Calculated properties

1. Th3OsC3 (Cmcm): DFT-r2SCAN magnetic moment per atom 0.0 μB per atom
2. AgCuAl2S4 (I-42m): DFT-HSE06 magnetic moment per atom 0.0 μB per atom
3. LiV3O6 (R3): DFT-r2SCAN magnetic moment per atom 0.4 μB per atom
4. Ba4SrO5 (I4/m): DFT-r2SCAN magnetic moment per atom 0.0 μB per atom
5. In4As3Te (I-42m): r2SCAN+rVV10 magnetic moment per atom 0.0 μB per atom
6. magnesium orthosilicate (Cmc21): DFT-r2SCAN magnetic moment per atom 0.0 μB per atom
7. Ca2Ru3B5 (C2): DFT-r2SCAN magnetic moment per atom 0.0 μB per atom
8. barium orthotitanate (I4/mmm): DFT-r2SCAN magnetic moment per atom 0.0 μB per atom
9. AlB2-type tantalum diboride: DFT-PBEsol magnetic moment per atom 0.0 μB per atom
10. MnAl5 (C2/m): DFT-r2SCAN magnetic moment per atom 0.0 μB per atom
11. cubic lithium bismuthide: DFT-r2SCAN magnetic moment per atom 0.0 μB per atom
12. Hf2Zr2O (P-3m1): DFT-r2SCAN magnetic moment per atom 0.0 μB per atom
13. Sm4Co3Ga16 (P4/mmm): DFT-r2SCAN (remark: 4f moments left out) magnetic moment per atom 0.0 μB per atom
14. Ce3Si2 (P4/mbm): DFT-r2SCAN (remark: the magnetic order is undecided) magnetic moment per atom 0.9 μB per atom
15. YNi5Ga7 (Imm2): DFT-r2SCAN magnetic moment per atom 0.0 μB per atom
16. Pr2Mn3CoGe4 (P-4m2): DFT-PBEsol (remark: 4f moments left out) magnetic moment per atom 0.2 μB per atom
17. ErPSe4 (P-1): DFT-r2SCAN (remark: 4f moments left out) magnetic moment per atom 0.0 μB per atom
18. CdAsP (Pna21): HSEsol magnetic moment per atom 0.0 μB per atom
19. MnAu7 (I4/mmm): DFT-r2SCAN (remark: the magnetic order is undecided) magnetic moment per atom 0.6 μB per atom
20. MgCoGe2O6 (C2/c): r2SCAN+U magnetic moment per atom 0.0 μB per atom
21. L10 MnPd (P4/mmm): DFT-r2SCAN magnetic moment per atom 0.0 μB per atom
22. tetragonal Mn2B (I4/mcm): DFT-r2SCAN magnetic moment per atom 0.0 μB per atom
23. K2P (R-3m): DFT-r2SCAN magnetic moment per atom 0.0 μB per atom
24. barium manganate(V) (R-3m): r2SCAN+U magnetic moment per atom 0.0 μB per atom